DFT results

compound  symmetry  theory  result
BaAu3Ga4  P4/mmm  r2SCAN  unscreened plasma energy of the conduction electrons 5.63 eV; smallest eigenvalue of the unscreened plasma frequency tensor 3.83 eV; energy of the lowest plasmon mode 11.91 eV; plasmonic FOM (−Re ε/Im ε) at 633 nm 0.80; solar absorptance at zero transmittance 31 %; T_lum (film thickness 10 nm) 23 %
La₃Ir₃Ga₂  #63  r2SCAN  unscreened plasma energy of the conduction electrons 2.79 eV; smallest eigenvalue of the unscreened plasma frequency tensor 1.74 eV; energy of the lowest plasmon mode 13.60 eV; solar absorptance at zero transmittance 42 %; T_lum (film thickness 10 nm) 23 %; width of the hyperbolic frequency range 0.00 eV
Cu₂Au₇Al₂  #12  r2SCAN  unscreened plasma energy of the conduction electrons 6.23 eV; smallest eigenvalue of the unscreened plasma frequency tensor 5.53 eV; plasmonic FOM (−Re ε/Im ε) at 633 nm 1.4; solar absorptance at zero transmittance 26 %; T_lum (film thickness 10 nm) 39 %; width of the hyperbolic frequency range 0.00 eV
Ca₂CuSn₆  #38  r2SCAN  unscreened plasma energy of the conduction electrons 4.74 eV; smallest eigenvalue of the unscreened plasma frequency tensor 2.20 eV; energy of the lowest plasmon mode 13.20 eV; plasmonic FOM (−Re ε/Im ε) at 633 nm 0.28; solar absorptance at zero transmittance 33 %; T_lum (film thickness 10 nm) 21 %
LaIr₂Si₄  #62  r2SCAN  unscreened plasma energy of the conduction electrons 3.02 eV; smallest eigenvalue of the unscreened plasma frequency tensor 1.63 eV; energy of the lowest plasmon mode 17.76 eV; solar absorptance at zero transmittance 52 %; T_lum (film thickness 10 nm) 25 %; width of the hyperbolic frequency range 0.00 eV
LaMg₂AgAu₄  #166  r2SCAN  unscreened plasma energy of the conduction electrons 4.86 eV; smallest eigenvalue of the unscreened plasma frequency tensor 3.79 eV; plasmonic FOM (−Re ε/Im ε) at 633 nm 0.57; solar absorptance at zero transmittance 32 %; T_lum (film thickness 10 nm) 24 %; width of the hyperbolic frequency range 0.00 eV
AgSn₂  #139  r2SCAN  unscreened plasma energy of the conduction electrons 7.96 eV; smallest eigenvalue of the unscreened plasma frequency tensor 6.57 eV; energy of the lowest plasmon mode 12.77 eV; plasmonic FOM (−Re ε/Im ε) at 633 nm 1.2; solar absorptance at zero transmittance 19 %; T_lum (film thickness 10 nm) 14 %
CaMg₂Pd₃  #123  r2SCAN  unscreened plasma energy of the conduction electrons 6.17 eV; smallest eigenvalue of the unscreened plasma frequency tensor 5.90 eV; plasmonic FOM (−Re ε/Im ε) at 633 nm 0.99; solar absorptance at zero transmittance 26 %; T_lum (film thickness 10 nm) 42 %; width of the hyperbolic frequency range 0.00 eV
Heusler Co₂MnSn  -  r2SCAN  unscreened plasma energy of the conduction electrons 5.23 eV; energy of the lowest plasmon mode 14.90 eV; solar absorptance at zero transmittance 49 %; T_lum (film thickness 10 nm) 22 %; mean interband ε″ (800–2500 nm) 7.2
Mg₅Ag₂Ga₂  #12  r2SCAN  unscreened plasma energy of the conduction electrons 5.08 eV; smallest eigenvalue of the unscreened plasma frequency tensor 4.71 eV; energy of the lowest plasmon mode 11.41 eV; plasmonic FOM (−Re ε/Im ε) at 633 nm 0.43; solar absorptance at zero transmittance 27 %; T_lum (film thickness 10 nm) 13 %
Y₂TiInN  #123  r2SCAN  unscreened plasma energy of the conduction electrons 1.93 eV; smallest eigenvalue of the unscreened plasma frequency tensor 1.75 eV; energy of the lowest plasmon mode 13.78 eV; solar absorptance at zero transmittance 52 %; T_lum (film thickness 10 nm) 28 %; width of the hyperbolic frequency range 0.00 eV
Ca₅Ga₂Sn₅  #12  r2SCAN  unscreened plasma energy of the conduction electrons 3.12 eV; smallest eigenvalue of the unscreened plasma frequency tensor 2.41 eV; energy of the lowest plasmon mode 12.72 eV; plasmonic FOM (−Re ε/Im ε) at 633 nm 0.03; solar absorptance at zero transmittance 42 %; T_lum (film thickness 10 nm) 26 %
ScZr12Zn3  P4/mmm  r2SCAN  unscreened plasma energy of the conduction electrons 2.58 eV; smallest eigenvalue of the unscreened plasma frequency tensor 2.33 eV; energy of the lowest plasmon mode 16.11 eV; plasmonic FOM (−Re ε/Im ε) at 633 nm 0.33; solar absorptance at zero transmittance 36 %; T_lum (film thickness 10 nm) 22 %
Ca₃Ag₈Au  #160  r2SCAN  unscreened plasma energy of the conduction electrons 4.31 eV; smallest eigenvalue of the unscreened plasma frequency tensor 4.11 eV; energy of the lowest plasmon mode 8.86 eV; plasmonic FOM (−Re ε/Im ε) at 633 nm 1.7; solar absorptance at zero transmittance 23 %; T_lum (film thickness 10 nm) 49 %
Mg₄GaSn  #12  r2SCAN  unscreened plasma energy of the conduction electrons 7.57 eV; smallest eigenvalue of the unscreened plasma frequency tensor 7.23 eV; energy of the lowest plasmon mode 12.49 eV; plasmonic FOM (−Re ε/Im ε) at 633 nm 0.44; solar absorptance at zero transmittance 20 %; T_lum (film thickness 10 nm) 11 %
Nb₃Rh₂Pt  #123  r2SCAN  unscreened plasma energy of the conduction electrons 6.67 eV; smallest eigenvalue of the unscreened plasma frequency tensor 6.09 eV; energy of the lowest plasmon mode 12.31 eV; plasmonic FOM (−Re ε/Im ε) at 633 nm 0.12; solar absorptance at zero transmittance 34 %; T_lum (film thickness 10 nm) 13 %
Sc₂SbSe  #62  r2SCAN  unscreened plasma energy of the conduction electrons 2.08 eV; smallest eigenvalue of the unscreened plasma frequency tensor 1.51 eV; energy of the lowest plasmon mode 17.23 eV; solar absorptance at zero transmittance 60 %; T_lum (film thickness 10 nm) 40 %; width of the hyperbolic frequency range 0.00 eV
Sc6PN2S3  C2/m  r2SCAN  unscreened plasma energy of the conduction electrons 2.92 eV; smallest eigenvalue of the unscreened plasma frequency tensor 2.61 eV; energy of the lowest plasmon mode 19.16 eV; solar absorptance at zero transmittance 58 %; T_lum (film thickness 10 nm) 64 %; width of the hyperbolic frequency range 0.32 eV
HfZr₅Zn₆  #65  r2SCAN  unscreened plasma energy of the conduction electrons 2.03 eV; energy of the lowest plasmon mode 15.33 eV; solar absorptance at zero transmittance 45 %; T_lum (film thickness 10 nm) 17 %; width of the hyperbolic frequency range 0.00 eV; mean interband ε″ (800–2500 nm) 33
Mg₂Au₆Ga  #136  r2SCAN  unscreened plasma energy of the conduction electrons 5.85 eV; smallest eigenvalue of the unscreened plasma frequency tensor 5.32 eV; plasmonic FOM (−Re ε/Im ε) at 633 nm 1.6; solar absorptance at zero transmittance 21 %; T_lum (film thickness 10 nm) 28 %; width of the hyperbolic frequency range 0.00 eV
Zn₅Bi  #191  r2SCAN  unscreened plasma energy of the conduction electrons 8.21 eV; smallest eigenvalue of the unscreened plasma frequency tensor 7.45 eV; energy of the lowest plasmon mode 12.65 eV; plasmonic FOM (−Re ε/Im ε) at 633 nm 0.98; solar absorptance at zero transmittance 17 %; T_lum (film thickness 10 nm) 10 %
Zr₃Ni₂Cu₄  #189  r2SCAN  unscreened plasma energy of the conduction electrons 3.45 eV; smallest eigenvalue of the unscreened plasma frequency tensor 2.60 eV; energy of the lowest plasmon mode 14.49 eV; solar absorptance at zero transmittance 39 %; T_lum (film thickness 10 nm) 22 %; width of the hyperbolic frequency range 0.00 eV
BaGa₂Ge₂  #63  r2SCAN  unscreened plasma energy of the conduction electrons 2.18 eV; smallest eigenvalue of the unscreened plasma frequency tensor 1.77 eV; energy of the lowest plasmon mode 12.34 eV; solar absorptance at zero transmittance 48 %; T_lum (film thickness 10 nm) 15 %; width of the hyperbolic frequency range 0.00 eV
Pt2Ga5  C2/c  r2SCAN  unscreened plasma energy of the conduction electrons 3.50 eV; smallest eigenvalue of the unscreened plasma frequency tensor 3.14 eV; energy of the lowest plasmon mode 15.16 eV; solar absorptance at zero transmittance 39 %; T_lum (film thickness 10 nm) 13 %; width of the hyperbolic frequency range 0.00 eV
ZrIrSn  #216  r2SCAN  unscreened plasma energy of the conduction electrons 3.75 eV; energy of the lowest plasmon mode 15.11 eV; solar absorptance at zero transmittance 57 %; T_lum (film thickness 10 nm) 34 %; mean interband ε″ (800–2500 nm) 6.4
MgZnGa  #12  r2SCAN  unscreened plasma energy of the conduction electrons 6.96 eV; smallest eigenvalue of the unscreened plasma frequency tensor 6.61 eV; energy of the lowest plasmon mode 13.05 eV; plasmonic FOM (−Re ε/Im ε) at 633 nm 0.15; solar absorptance at zero transmittance 27 %; T_lum (film thickness 10 nm) 8 %
TmAu  #63  r2SCAN  unscreened plasma energy of the conduction electrons 4.15 eV; smallest eigenvalue of the unscreened plasma frequency tensor 3.81 eV; energy of the lowest plasmon mode 13.67 eV; plasmonic FOM (−Re ε/Im ε) at 633 nm 0.62; solar absorptance at zero transmittance 35 %; T_lum (film thickness 10 nm) 33 %
Sc2SbTe  P63/mmc  r²SCAN+rVV10  unscreened plasma energy of the conduction electrons 3.22 eV; smallest eigenvalue of the unscreened plasma frequency tensor 2.15 eV; energy of the lowest plasmon mode 16.13 eV; solar absorptance at zero transmittance 60 %; T_lum (film thickness 10 nm) 43 %; width of the hyperbolic frequency range 0.23 eV
Rh2Zn2Ga  P4/mbm  r2SCAN  unscreened plasma energy of the conduction electrons 4.77 eV; smallest eigenvalue of the unscreened plasma frequency tensor 2.82 eV; energy of the lowest plasmon mode 13.80 eV; solar absorptance at zero transmittance 46 %; T_lum (film thickness 10 nm) 31 %; width of the hyperbolic frequency range 0.77 eV
HoCo₂B₂  #139  r2SCAN  unscreened plasma energy of the conduction electrons 4.48 eV; smallest eigenvalue of the unscreened plasma frequency tensor 4.00 eV; energy of the lowest plasmon mode 14.77 eV; solar absorptance at zero transmittance 47 %; T_lum (film thickness 10 nm) 31 %; width of the hyperbolic frequency range 0.00 eV
LaMg2Cu9  P63/mmc  r2SCAN  unscreened plasma energy of the conduction electrons 3.81 eV; smallest eigenvalue of the unscreened plasma frequency tensor 3.29 eV; energy of the lowest plasmon mode 9.79 eV; plasmonic FOM (−Re ε/Im ε) at 633 nm 1.2; solar absorptance at zero transmittance 26 %; T_lum (film thickness 10 nm) 36 %
BiCoSe2  R-3m  r2SCAN  unscreened plasma energy of the conduction electrons 4.71 eV; smallest eigenvalue of the unscreened plasma frequency tensor 1.46 eV; energy of the lowest plasmon mode 18.96 eV; onset of interband transitions 0.38 eV; solar absorptance at zero transmittance 43 %; T_lum (film thickness 10 nm) 23 %